First-principles data

- non-crystalline In-Zn oxide of metal composition In:Zn = 1:1, O atom (bonded to 3 In; to 3 In and 1 Zn without the defect; 2.42 Å from the defect) at interstitial H (charge +1; as a hydroxyl; nearest metals In at 2.5 Å, In at 2.6 Å, In at 2.9 Å, In at 3.2 Å and Zn at 3.2 Å): HSE06 on r2SCAN geometries (remark: such values missed their lab check; a learned potential made the glass; includes a lasting rearrangement of the glass) C_Q(¹⁷O) 4.73 MHz
- amorphous InGaZnO4, O atom (bonded to 2 In, 1 Ga and 1 Zn; 2.75 Å from the defect) at an O vacancy holding two H (charge 0; as one H on metal and a hydroxyl; the missing O was bonded to 3 In; nearest metals In at 2.0 Å, In at 2.1 Å, In at 2.3 Å, Zn at 3.0 Å and Zn at 3.2 Å): LAK on r2SCAN geometries (remark: such values missed their lab check; a learned potential made the glass; it may ionize in a larger cell; includes a lasting rearrangement of the glass) C_Q(¹⁷O) 1.65 MHz
- non-crystalline In-Zn oxide of metal composition In:Zn = 1:3, O atom (bonded to 2 In and 2 Zn at 1.97 to 2.25 Å), melt-quench model no. 2, without defects: r2SCAN (remark: such values missed their lab check; a learned potential made the glass) C_Q(¹⁷O) 2.01 MHz, η (EFG) 0.71
- amorphous In-Ga-Zn oxide (In:Ga:Zn = 10:1:1), O atom (bonded to 3 In; 2.98 Å from the defect) at an O vacancy (charge +2; the missing O was bonded to 4 In; nearest metals In at 2.2 Å, In at 2.5 Å, In at 2.6 Å, In at 2.6 Å and In at 3.7 Å): LAK on r2SCAN geometries (remark: such values missed their lab check; a learned potential made the glass; the sign means little, as η is near 1) C_Q(¹⁷O) -6.44 MHz
- a-InGaZnO (In:Ga:Zn = 4:2:3), O atom (bonded to 3 In and 1 Zn at 2.05 to 2.38 Å), melt-quench model no. 4, without defects: r2SCAN with semicore states (remark: such values missed their lab check; a learned potential made the glass) C_Q(¹⁷O) 2.17 MHz
- a-InGaZnO (In:Ga:Zn = 1:1:4), O atom (bonded to 1 In, 1 Ga and 1 Zn; 3.34 Å from the defect) at an O vacancy holding one H (charge -1; as H on metal; the missing O was bonded to 1 In and 2 Zn; nearest metals Zn at 1.9 Å, Zn at 1.9 Å, In at 2.5 Å, Zn at 3.0 Å and Ga at 3.1 Å): HSE06 on r2SCAN geometries (remark: such values missed their lab check; a learned potential made the glass; metals trap two of the electrons, and in HSE06 such forms are almost never as stable as charge +1; includes a lasting rearrangement of the glass) C_Q(¹⁷O) 4.71 MHz
- Ga2O3 (amorphous), O atom (bonded to 3 Ga at 1.85 to 1.90 Å) (the higher in coupling of 2 such), melt-quench model no. 1, without defects: LAK on r2SCAN geometries (remark: such values missed their lab check; a learned potential made the glass) C_Q(¹⁷O) 5.05 MHz
- a-InGaZnO (In:Ga:Zn = 2:1:1), O atom (bonded to 2 In and 2 Zn at 1.95 to 2.34 Å), melt-quench model no. 4, without defects: r2SCAN (remark: such values missed their lab check; a learned potential made the glass) C_Q(¹⁷O) 1.29 MHz, η (EFG) 0.41
- a-InGaZnO (In:Ga:Zn = 2:2:1), O atom (bonded to 1 In, 1 Ga and 1 Zn; 3.54 Å from the defect) at interstitial H (charge +1; as a hydroxyl; nearest metals Ga at 2.4 Å, Ga at 2.4 Å, In at 2.9 Å, In at 3.1 Å and Ga at 3.1 Å): r2SCAN (remark: such values missed their lab check; a learned potential made the glass) C_Q(¹⁷O) 5.61 MHz, η (EFG) 0.87
- a-InGaZnO (In:Ga:Zn = 5:1:6), O atom (bonded to 2 In and 2 Zn; 3.57 Å from the defect) at interstitial H (charge +1; as a hydroxyl; nearest metals In at 2.5 Å, In at 2.7 Å, In at 2.7 Å, Zn at 2.8 Å and Zn at 3.0 Å): LAK on r2SCAN geometries (remark: such values missed their lab check; a learned potential made the glass; the sign means little, as η is near 1) C_Q(¹⁷O) -2.52 MHz
- a-InGaZnO (In:Ga:Zn = 1:4:1), O atom (bonded to 2 Ga and 1 Zn at 1.84 to 1.97 Å), melt-quench model no. 1, without defects: r2SCAN (remark: such values missed their lab check; a learned potential made the glass) C_Q(¹⁷O) 4.47 MHz, η (EFG) 0.43
- non-crystalline Ga-Zn oxide of metal composition Ga:Zn = 2:1, O atom (bonded to 3 Ga; 3.48 Å from the defect) at an O vacancy holding one H (charge +1; as H on metal; the missing O was bonded to 2 Ga and 1 Zn; nearest metals Ga at 1.8 Å, Zn at 2.2 Å, Ga at 2.8 Å, Ga at 3.1 Å and Ga at 3.3 Å): r2SCAN (remark: such values missed their lab check; a learned potential made the glass) C_Q(¹⁷O) 5.29 MHz, η (EFG) 0.14
- amorphous In-Ga-Zn oxide (In:Ga:Zn = 1:2:1), O atom (bonded to 1 In and 2 Ga; 3.19 Å from the defect) at an O vacancy holding two H (charge +2; as one H on metal and a hydroxyl; the missing O was bonded to 1 In, 2 Ga and 1 Zn; nearest metals Zn at 1.8 Å, In at 2.0 Å, Ga at 2.4 Å, Ga at 2.8 Å and Ga at 3.2 Å): HSE06 on r2SCAN geometries (remark: such values missed their lab check; a learned potential made the glass; includes a lasting rearrangement of the glass) C_Q(¹⁷O) 5.65 MHz
- a-InGaZnO (In:Ga:Zn = 1:1:2), O atom (bonded to 1 In and 2 Ga; 2.27 Å from the defect) at interstitial H (charge +1; as a hydroxyl; nearest metals Ga at 2.4 Å, Zn at 2.6 Å, Zn at 2.8 Å, Ga at 2.8 Å and In at 3.0 Å): r2SCAN (remark: such values missed their lab check; a learned potential made the glass) C_Q(¹⁷O) 5.09 MHz, η (EFG) 0.31
- a-InGaZnO (In:Ga:Zn = 1:3:2), O atom (bonded to 1 In and 2 Ga; 3.77 Å from the defect) at interstitial H (charge -1; as H on metal; nearest metals Ga at 1.6 Å, Zn at 1.8 Å, Ga at 3.0 Å, Ga at 3.3 Å and Zn at 3.4 Å): LAK on r2SCAN geometries (remark: such values missed their lab check; a learned potential made the glass; usually not the lowest form at this charge) C_Q(¹⁷O) 4.78 MHz
- a-InGaZnO (In:Ga:Zn = 4:1:1), O atom (bonded to 3 In and 1 Zn; 2.64 Å from the defect) at interstitial H (charge -1; as H on metal; nearest metals Zn at 1.7 Å, In at 2.3 Å, In at 2.4 Å, In at 2.5 Å and In at 3.0 Å): LAK on r2SCAN geometries (remark: such values missed their lab check; a learned potential made the glass; usually not the lowest form at this charge; includes a lasting rearrangement of the glass) C_Q(¹⁷O) 3.24 MHz
- non-crystalline In-Zn oxide of metal composition In:Zn = 1:5, O atom (bonded to 1 In and 2 Zn; 3.67 Å from the defect) at interstitial H (charge -1; as a hydroxyl; nearest metals Zn at 2.4 Å, Zn at 2.5 Å, In at 2.6 Å, Zn at 2.7 Å and In at 2.9 Å): r2SCAN (remark: such values missed their lab check; a learned potential made the glass; it may ionize in a larger cell; metals trap two of the electrons, and in HSE06 such forms are almost never as stable as charge +1) C_Q(¹⁷O) 3.78 MHz, η (EFG) 0.73
- amorphous In-Ga-Zn oxide (In:Ga:Zn = 3:1:2), O atom (bonded to 2 In, 1 Ga and 1 Zn; 2.68 Å from the defect) at interstitial H (charge -1; as H on metal; nearest metals Zn at 1.8 Å, In at 1.9 Å, Zn at 2.5 Å, In at 2.7 Å and Ga at 3.3 Å): LAK on r2SCAN geometries (remark: such values missed their lab check; a learned potential made the glass; usually not the lowest form at this charge; includes a lasting rearrangement of the glass) C_Q(¹⁷O) -2.66 MHz
- a-InGaZnO (In:Ga:Zn = 2:1:2), O atom (bonded to 1 In and 3 Ga; 3.34 Å from the defect) at interstitial H (charge +1; as a hydroxyl; nearest metals Ga at 2.3 Å, Zn at 2.4 Å, Ga at 2.5 Å, Ga at 2.9 Å and In at 3.3 Å): r2SCAN (remark: such values missed their lab check; a learned potential made the glass; includes a lasting rearrangement of the glass) C_Q(¹⁷O) -2.29 MHz, η (EFG) 0.38
- non-crystalline In-Ga oxide of metal composition In:Ga = 2:1, O atom (bonded to 2 In and 1 Ga; 3.04 Å from the defect) at an O vacancy (charge +2; the missing O was bonded to 3 In and 1 Ga; nearest metals In at 2.1 Å, Ga at 2.1 Å, In at 2.4 Å, In at 2.7 Å and Ga at 3.1 Å): r2SCAN (remark: such values missed their lab check; a learned potential made the glass) C_Q(¹⁷O) 4.33 MHz, η (EFG) 0.42
- non-crystalline Ga-Zn oxide of metal composition Ga:Zn = 1:5, O atom (bonded to 1 Ga and 3 Zn at 1.91 to 2.12 Å), melt-quench model no. 2, without defects: r2SCAN with semicore states (remark: such values missed their lab check; a learned potential made the glass) C_Q(¹⁷O) 2.39 MHz
- non-crystalline In-Ga oxide of metal composition In:Ga = 1:1, O atom (bonded to 1 In and 2 Ga; 3.33 Å from the defect) at interstitial H (charge -1; as a hydroxyl; nearest metals Ga at 2.5 Å, In at 2.6 Å, In at 2.8 Å, In at 2.9 Å and In at 3.0 Å): LAK on r2SCAN geometries (remark: such values missed their lab check; a learned potential made the glass; metals trap two of the electrons, and in HSE06 such forms are almost never as stable as charge +1; includes a lasting rearrangement of the glass) C_Q(¹⁷O) 5.18 MHz
- amorphous In-Ga-Zn oxide (In:Ga:Zn = 2:1:3), O atom (bonded to 1 In, 2 Ga and 1 Zn; 2.90 Å from the defect) at an O vacancy (charge 0; the missing O was bonded to 2 In and 1 Zn; nearest metals Zn at 1.7 Å, In at 1.9 Å, In at 2.1 Å, In at 3.3 Å and Zn at 3.5 Å): LAK on r2SCAN geometries (remark: such values missed their lab check; a learned potential made the glass; it may ionize in a larger cell) C_Q(¹⁷O) 3.72 MHz
- In2O3 (amorphous), O atom (bonded to 3 In; 2.60 Å from the defect) at interstitial H (charge -1; as H on metal; nearest metals In at 1.9 Å, In at 2.0 Å, In at 2.9 Å, In at 3.0 Å and In at 3.2 Å): HSE06 on r2SCAN geometries (remark: such values missed their lab check; a learned potential made the glass; usually not the lowest form at this charge) C_Q(¹⁷O) 5.70 MHz